Calculated properties

thermal ALD of CoSi2 on Si-terminated CoSi2(111) from Co(CO)3(NO), then SiH2I2, doses: 10 Pa for 2 s then 100 Pa for 10 s, with 5 s purges
functional: a mean-field microkinetic model on rev-vdW-DF2 (worse than guessing on published processes)
remark: this model missed its lab check; the model has no sink for the precursor's carbon, so any that stays limits growth; saturation is unsure, as dense layers rebuild the surface; no growth of CoSi2, with solid Si3N4 favoured; that may be false, as this functional puts deposition too far uphill
net number of Co atoms deposited per unit area per cycle at 200 °C: 0.00 atoms/nm²
net number of Si atoms deposited per unit area per cycle at 200 °C: 0.00 atoms/nm²